DFT results

WFeCo2P2 (Pmc2_1, orthorhombic) | MACE-MPA-0 (machine-learned potential) | lowest Γ-point phonon frequency excluding acoustic modes (imaginary reported as negative): 98.54 cm⁻¹
ordered In0.5Al0.5P (P-4m2, tetragonal) | PET-OMAD-S+D3(BJ) (machine-learned potential) | lowest Γ-point phonon frequency excluding acoustic modes (imaginary reported as negative): 83.78 cm⁻¹
greenockite (cadmium monosulfide) | PBEsol | lowest Γ-point phonon frequency excluding acoustic modes (imaginary reported as negative): 44.09 cm⁻¹
zinc metasilicate (ZnSiO3) (R3c, rhombohedral) | PET-OMat-S (machine-learned potential) | lowest Γ-point phonon frequency excluding acoustic modes (imaginary reported as negative): 105.0 cm⁻¹
hexagonal close-packed nickel, (11-20)-plane biaxial strain: -1.6% | CHGNet 0.3.0 (machine-learned potential) | lowest Γ-point phonon frequency excluding acoustic modes (imaginary reported as negative): 150.9 cm⁻¹
hexagonal perovskite rubidium nickel trichloride, (0001)-plane biaxial strain: -2% | PBEsol | lowest Γ-point phonon frequency excluding acoustic modes (imaginary reported as negative): 44.23 cm⁻¹
rutile SnO2 (P42/mnm), +2% biaxial strain in the (001) plane | PBEsol | lowest Γ-point phonon frequency excluding acoustic modes (imaginary reported as negative): 120.5 cm⁻¹
ordered InP0.5As0.25Sb0.25 (P-4m2, tetragonal), P = 4 GPa | GFN1-xTB (tight binding) | lowest Γ-point phonon frequency excluding acoustic modes (imaginary reported as negative): -43.50 cm⁻¹
ordered ZnSe0.5Te0.5 (Pmn2_1, orthorhombic) | SevenNet-0 (machine-learned potential) | lowest Γ-point phonon frequency excluding acoustic modes (imaginary reported as negative): 40.40 cm⁻¹
HfSnO4 (P-4m2, tetragonal) | PBE | lowest Γ-point phonon frequency excluding acoustic modes (imaginary reported as negative): 40.96 cm⁻¹
zinc-blende GaAs (F-43m), +3% uniaxial strain along [110] | RPBE | lowest Γ-point phonon frequency excluding acoustic modes (imaginary reported as negative): 234.9 cm⁻¹
wurtzite AlN (P63mc), +1.5% biaxial strain in the (0001) plane | PBEsol | lowest Γ-point phonon frequency excluding acoustic modes (imaginary reported as negative): 240.8 cm⁻¹ | ⟨ε∞⟩: 4.614 | isotropically averaged refractive index n(λ → ∞): 2.148 | Δn (ne − no): 0.048 [expt.: unstrained AlN (P63mc): electronic permittivity 4.6, refractive index 2.19 (at 589 nm)]
In2AuSb3 (P-3m1, trigonal) | MACE-MPA-0 (machine-learned potential) | lowest Γ-point phonon frequency excluding acoustic modes (imaginary reported as negative): 32.15 cm⁻¹
MoSeTe (P-6m2, hexagonal), (0001)-plane biaxial strain: -1% | LDA | lowest Γ-point phonon frequency excluding acoustic modes (imaginary reported as negative): 30.77 cm⁻¹
tetragonal PbTiO3 (P4mm), at 10 GPa | PBEsol | lowest Γ-point phonon frequency excluding acoustic modes (imaginary reported as negative): 41.54 cm⁻¹ | ⟨ε∞⟩: 8.103 | isotropically averaged refractive index n(λ → ∞): 2.847 [expt.: PbTiO3 (P4mm) at ambient pressure: electronic permittivity 7 (300 K); PbTiO3 (tetragonal, P4mm) at ambient pressure: refractive index 2.75 (at 589 nm)]
dipotassium hexafluorotitanate (K2TiF6) (P-3m1, trigonal) | PBEsol | lowest Γ-point phonon frequency excluding acoustic modes (imaginary reported as negative): 39.63 cm⁻¹ | ⟨ε∞⟩: 2.330 | isotropically averaged refractive index n(λ → ∞): 1.526 | Δn (ne − no): -0.017 [expt.: refractive index 1.475 (at 589 nm)]
C, sheet, +1.2% biaxial strain in its plane | PBE | lowest Γ-point phonon frequency excluding acoustic modes (imaginary reported as negative): 875.5 cm⁻¹
Ge2SiN4 (Cc, monoclinic) | PBEsol | lowest Γ-point phonon frequency excluding acoustic modes (imaginary reported as negative): 161.6 cm⁻¹ | ⟨ε∞⟩: 5.401 | isotropically averaged refractive index n(λ → ∞): 2.324
CuAlTe2 (P3m1), -1% biaxial strain in the (0001) plane | PET-MAD-S 1.6+D3(BJ) (machine-learned potential) | lowest Γ-point phonon frequency excluding acoustic modes (imaginary reported as negative): 40.94 cm⁻¹
GaBP2 (P-4m2) | r²SCAN+D3(BJ) | lowest Γ-point phonon frequency excluding acoustic modes (imaginary reported as negative): 175.4 cm⁻¹
NiSi3P4 (I-42m), at 2 GPa | PBE | lowest Γ-point phonon frequency excluding acoustic modes (imaginary reported as negative): 131.9 cm⁻¹
Ge3S2Se (P-3m1, trigonal) | optB88-vdW | lowest Γ-point phonon frequency excluding acoustic modes (imaginary reported as negative): -108.9 cm⁻¹
Mg2PCl (R3m), -2.4% biaxial strain in the (0001) plane | PBE | lowest Γ-point phonon frequency excluding acoustic modes (imaginary reported as negative): 60.06 cm⁻¹
ordered In2S1.5Te1.5 (P2/m, monoclinic) | PBE+D3(BJ) | lowest Γ-point phonon frequency excluding acoustic modes (imaginary reported as negative): -82.66 cm⁻¹
BeZnSe2 (P3m1, trigonal) | PBE | lowest Γ-point phonon frequency excluding acoustic modes (imaginary reported as negative): 71.41 cm⁻¹ | ⟨ε∞⟩: 6.487
Fe3Co3PtNi5 (Pm) | PET-OMat-S (machine-learned potential) | lowest Γ-point phonon frequency excluding acoustic modes (imaginary reported as negative): 88.95 cm⁻¹
stannous sulfide (SnS) (P-6m2, hexagonal) | PBEsol | lowest Γ-point phonon frequency excluding acoustic modes (imaginary reported as negative): -113.3 cm⁻¹
ordered ZnS0.5Se0.5 (P3m1, trigonal), uniaxial strain ∥ [11-20]: +1.5% | PET-OMat-S (machine-learned potential) | lowest Γ-point phonon frequency excluding acoustic modes (imaginary reported as negative): 61.81 cm⁻¹
AlB2-type yttrium diboride (P6/mmm, hexagonal), uniaxial strain ∥ [11-20]: -1% | PET-MAD-S 1.6 (machine-learned potential) | lowest Γ-point phonon frequency excluding acoustic modes (imaginary reported as negative): 322.5 cm⁻¹
PtNiSi (F-43m), at 20 GPa | PBE | lowest Γ-point phonon frequency excluding acoustic modes (imaginary reported as negative): 228.6 cm⁻¹
HfV2GeO8 (P-4m2, tetragonal) | SevenNet-l3i5 (machine-learned potential) | lowest Γ-point phonon frequency excluding acoustic modes (imaginary reported as negative): -88.39 cm⁻¹
ZnSnAl4O8 (C2/m, monoclinic) | SevenNet-l3i5 (machine-learned potential) | lowest Γ-point phonon frequency excluding acoustic modes (imaginary reported as negative): -143.1 cm⁻¹